{"formula": "(041) Zr4Zn2O surface", "sg": "Pbam", "xc": "r2SCAN meta-GGA", "work function Φ [eV]": 3.31}
{"formula": "(023) NaTa3N5 surface", "sg": "Cmcm", "xc": "r2SCAN meta-GGA", "work function Φ [eV]": 3.39}
{"formula": "(311) FeCo6 surface", "sg": "C2/m", "xc": "r2SCAN meta-GGA", "work function Φ [eV]": 4.85}
{"formula": "(100) fcc mercury surface", "sg": "Fm-3m", "xc": "r2SCAN meta-GGA", "work function Φ [eV]": 4.58, "expt.": "Hg (solid, R-3m): work function 4.49 eV"}
{"formula": "(110) Sr2AuIn5 surface", "sg": "Cmcm", "xc": "r2SCAN meta-GGA", "work function Φ [eV]": 3.18}
{"formula": "(130) Sm4InSe2 surface", "sg": "Cmcm", "xc": "r²SCAN+rVV10", "work function Φ [eV]": 3.25}
{"formula": "(100) Co25Al4 surface", "sg": "I-43m", "xc": "r2SCAN meta-GGA", "work function Φ [eV]": 4.57}
{"formula": "LiGaSi", "sg": "F-43m", "case": "(110) surface", "xc": "r2SCAN meta-GGA", "work function Φ [eV]": 3.73}
{"formula": "(121) orthorhombic yttrium nickelate perovskite surface", "xc": "r2SCAN meta-GGA", "work function Φ [eV]": 5.91}
{"formula": "(110) AlTiN2 surface", "sg": "P4/mmm", "xc": "r2SCAN meta-GGA", "work function Φ [eV]": 2.43}
{"formula": "(210) FeB-type thorium monosilicide surface", "xc": "r2SCAN meta-GGA", "work function Φ [eV]": 3.31}
{"formula": "(001) La3Ta2N6 surface", "sg": "I4/mmm", "xc": "r2SCAN meta-GGA", "work function Φ [eV]": 1.76}